First-principles data

According to HSE06, a Hf dopant on a Ga site (Hf<sub>Ga</sub>) in GaP (ground-state structure at each charge state q) (remark: not checked against measurements) has a lowest principal value of the elastic dipole (positive if it expands the crystal) (charge 0) of 5.4 eV, a middle principal value of the elastic dipole (positive if it expands the crystal) (charge 0) of 5.4 eV and a highest principal value of the elastic dipole (positive if it expands the crystal) (charge 0) of 8.3 eV.
According to HSE06, As in an interstitial position (As<sub>i</sub>) in hexagonal GeO<sub>2</sub> (at the global minimum of its migration energy profile) (remark: a rival form or path lies close; not checked against measurements) has a lowest principal value of the elastic dipole (positive if it expands the crystal) (charge -1, Fermi level at the valence band top) of 5.1 eV, a middle principal value of the elastic dipole (positive if it expands the crystal) (charge -1, Fermi level at the valence band top) of 6.2 eV and a highest principal value of the elastic dipole (positive if it expands the crystal) (charge -1, Fermi level at the valence band top) of 13.6 eV.
At the HSE06 level, H in an interstitial position (H<sub>i</sub>) in hexagonal BN (spin-polarized, total moment 1 μB at charge state 0 and 0 μB at charge state -1) (remark: one charge is never the lowest (negative U); such values missed their lab check) shows a relaxation energy (charge 0, from the geometry of charge -1) of 0.82 eV, a Huang Rhys factor (charge 0, from the geometry of charge -1) of 16, an effective phonon energy (charge 0, along the 0/-1 configuration coordinate) of 47 meV, a relaxation energy (charge -1, from the geometry of charge 0) of 1.12 eV, a Huang Rhys factor (charge -1, from the geometry of charge 0) of 17 and an effective phonon energy (charge -1, along the 0/-1 configuration coordinate) of 60 meV.
At the PBE0-D3(BJ)//ωB97X-D3(BJ) level, the gas-phase dissociative ionization e⁻ + NbHEt4 → NbEt4 + H⁺ + 2 e⁻ (remark: not checked against measurements) shows a thermochemical threshold energy at 0 K of 15.87 eV.
According to RPBE, H diffusion in bulk hcp Ti (remark: the same calculation in r2SCAN missed its lab check) has an activation energy including any defect formation of 0.47 eV.
At the transition-state theory on r²SCAN+rVV10 with PBEsol's prefactor level, Ir_1 on Hf(0001) (remark: this method missed its lab check on barriers; the program warned about an electronic state; the slab's magnetism may be an artefact) shows a rate per path of hopping in the easiest direction (25 °C) of 4.3e+06 s⁻¹, a rate per path of hopping in the easiest direction (100 °C) of 6.2e+07 s⁻¹, a rate per path of hopping in the easiest direction (250 °C) of 1.3e+09 s⁻¹ and a rate per path of hopping in the easiest direction (400 °C) of 7e+09 s⁻¹.
According to PBE0-D3(BJ)/SMD//B3LYP-D4, the Ge–Ge bond-breaking reaction of NH<sub>4</sub>⁺/HF<sub>2</sub>⁻ with GeH(GeH<sub>3</sub>)<sub>2</sub>-GeH<sub>3</sub>, a cluster model for germanium, in water (3 extra explicit H2O, [preassociated etchant] = 1 M, direct route, no adduct) (remark: this method missed its lab check; rough, as its top isn't a saddle; ωB97M-V's barriers for Ge and SiGe are far above those from measured etch rates) has a Gibbs energy barrier at 25 °C (largest rise from the reactants or any minimum reached first) of 163.6 kJ/mol and a log10 of the Eyring rate per bond in s⁻¹ (25 °C, 1 mol/L of preassociated etchant) of -15.9.
At the HSE06 on r²SCAN geometries level, an O atom (bonded to 2 In and 2 Zn; 2.87 Å from the defect) at an O vacancy (charge +2; the missing O was bonded to 1 In and 2 Ga; nearest metals In at 2.2 Å, Ga at 2.4 Å, Ga at 2.8 Å, Ga at 2.9 Å and Zn at 3.0 Å) in non-crystalline In–Ga–Zn oxide with [In]:[Ga]:[Zn] = 1:3:2 (remark: such values missed their lab check; a learned potential made the glass) shows a quadrupole coupling C_Q of ¹⁷O of -1.94 MHz.
At the ωB97M-V//r²SCAN+rVV10 level, ZrCl4 adsorbed on bare 4H-SiC(11-20) (coverage 0.93 per nm², intact) (remark: the same calculation in r2SCAN+rVV10 missed its lab check) shows an adsorption energy (negative if bound) of -3.24 eV.
According to HSE06 on r²SCAN geometries, a Ga atom (bonded to 4 O; 3.10 Å from the defect) at an O vacancy holding one H (charge -1; as H on metal; the missing O was bonded to 2 In, 1 Ga and 1 Zn; nearest metals In at 1.7 Å, Ga at 2.0 Å, In at 2.4 Å, Zn at 2.7 Å and Zn at 3.4 Å) in a-InGaZnO<sub>4</sub> at a low density of 4.75 g/cm³ (remark: such values missed their lab check; a learned potential made the glass; it may ionize in a larger cell; metals trap two of the electrons, and in HSE06 such forms are almost never as stable as charge +1) has a quadrupole coupling C_Q of ⁷¹Ga of 19.8 MHz.
At the HSE06 level, a regular Si-O bond near the interface of HfSiO4 on Si(001) (0.1 Å into the Si from interface 1, the upper (001) face of Si against HfSiO4, total charge 0, reaction: Si-O + H2 → Si-H + H-O) (remark: one path at one site in one model; not checked against measurements) shows a forward barrier of 2.07 eV, a reverse barrier of 1.09 eV and a reaction energy (final less initial state) of 0.98 eV.
According to optB88-vdW//rev-vdW-DF2, the reaction HCOOH* → HCOO* + H* on Mo(321) precovered with 2.4 (Cp) per nm² (1.67 nm² cell) (remark: not checked against measurements; the layer has a lower arrangement that the search missed) has a reaction energy (each species adsorbed separately) of -1.31 eV.
At the r²SCAN on r²SCAN+rVV10 geometries level, a C atom (in C4H12N2Ti; bonded to 3 H and N; one of 4 alike) of the adsorbed product of the step O-H* + O-Ti(NMe2)3* → (O)2Ti(NMe2)2* + HNMe2 (earlier: Ti(NMe2)4 binds at O-H and loses NMe2 as HNMe2) on amorphous Ta<sub>2</sub>O<sub>5</sub> bearing 4.7 OH groups per square nanometer (areal coverage of 0.79 per square nanometer) (remark: one small patch, and a learned potential made the glass; the surface is metastable, as it has a lower form; the product may have lower forms) shows a Bader charge of C (ground state) of 0.32 e, a Bader charge of C (with the core hole, counting its charge) of -0.77 e, an adsorbate's gain of Bader electrons with the core hole (which overstates the charge transfer) of 0.15 and a range of the initial-state C 1s shifts over the like atoms (highest less lowest) of 0.16 eV.
According to r²SCAN+rVV10, Cu on Pt(111)-supported pseudomorphic bilayer Ru (one adatom) (remark: the added element's arrangement is assumed) has a distance to the nearest Ru atom (at the easiest hop's saddle) of 2.44 Å, a height above the clean surface's outermost atom (at the easiest hop's saddle) of 1.93 Å, a Bader charge (at the easiest hop's saddle) of 0.01 e and a magnitude of its Hirshfeld spin moment (at the easiest hop's saddle) of 0.00 μB.
At the one-shot HSE06 on r²SCAN+rVV10 orbitals and geometries level, an M-phase (P21/c) Hf<sub>0.5</sub>Zr<sub>0.5</sub>O<sub>2</sub> (-101) film with 8 layers of metal ions and vacuum on both sides (Hf and Zr on alternating planes, each surface covered with 1 NH<sub>3</sub> per 35 Å² cell) (remark: this method missed its lab check; sensitive to the arrangement of H; the k-mesh can miss a band edge) shows an ionisation energy (from the bulk band edge, mean of both faces) of 6.36 eV.
At the RPBE at r²SCAN's lattice level, the O–P complex (O<sub>P</sub>–P<sub>In</sub>) in InP (charge +1, C3v symmetry, local vibrational mode: the 3rd highest of 7 found about its light atoms) (remark: further local modes may be missing) shows a harmonic wavenumber (64-site cell, one k-point) of 373 cm-1.